| Formula | Space group | Functional | Volume [Å³/atom] |
|---|---|---|---|
| Hf3CTe | No. 63 | DFT (r2SCAN) | 18 |
| GeP2 | No. 113 | r²SCAN+rVV10 | 21 |
| Sb2SiS3F4 | No. 5 | r²SCAN+rVV10 | 25 |
| Rb2(Cl3)(ClO4) | No. 121 | hybrid DFT (HSE06) | 26 |
| OsBe2 | No. 227 | DFT-PBEsol | 9 |
| K2TiO2F2 | No. 11 | r²SCAN+rVV10 | 15 |
| Na2BeSe2 | Ibam | r²SCAN+rVV10 | 21 |
| Sb(SO4)Cl | No. 2 | r²SCAN+rVV10 | 18 |